Calculated properties

| crystal | symmetry | theory | valence spin splitting [meV] | valence spin splitting coefficient α [eV Å] | conduction spin splitting [meV] | conduction spin splitting coefficient α [eV Å] |
|---|---|---|---|---|---|---|
| monoclinic Zn3TeO6 (trizinc tellurate) | #14 | r2SCAN+SOC | 0.00 | 0.00 | 0.00 | 0.00 |
| Cu2ZrTeSeS | C2/m | r2SCAN+SOC | 0.00 | 0.00 | 0.00 | 0.00 |
| monoclinic HfVO4F | #12 | r2SCAN+SOC | 0.00 | 0.00 | 0.00 | 0.00 |
| monoclinic (N2H5)2(C6O4Cl2) | #14 | r2SCAN+SOC | 0.00 | 0.00 | 0.00 | 0.00 |
| monoclinic Rb2Li2HfO4 | #12 | r2SCAN+SOC | 0.00 | 0.00 | 0.00 | 0.00 |
| Tl3Y2SbS6 | C2/m | r2SCAN+SOC | 0.00 | 0.00 | 0.00 | 0.00 |
| C3H8N2S2 | P21/c | r2SCAN+SOC | 0.00 | 0.00 | 0.00 | 0.00 |
| Li4Ta3NbO12 | R3 | r2SCAN+SOC | 24 | 0.24 | 64 | 0.24 |
| triclinic C34H42Cl2N2 | #2 | r2SCAN+SOC | 0.00 | 0.00 | 0.00 | 0.00 |
| monoclinic KTlBeF6 | #11 | r2SCAN+SOC | 0.00 | 0.00 | 0.00 | 0.00 |
| C12H21NO | P-1 | r2SCAN+SOC | 0.00 | 0.00 | 0.00 | 0.00 |
| orthorhombic KCaBr3 (potassium calcium bromide) | #63 | r2SCAN+SOC | 0.00 | 0.00 | 0.00 | 0.00 |
| monoclinic Cs2CeSc2Se6 | #12 | r2SCAN+SOC | 0.00 | 0.00 | 0.00 | 0.00 |
| TlIn(CO3)2 | C2/c | r2SCAN+SOC | 0.00 | 0.00 | 0.00 | 0.00 |
| monoclinic C20H12N6O2 | #14 | r2SCAN+SOC | 0.00 | 0.00 | 0.00 | 0.00 |
| rhombohedral YBiSe3 | #160 | r2SCAN+SOC | 88 | 0.83 | 280 | 2.4 |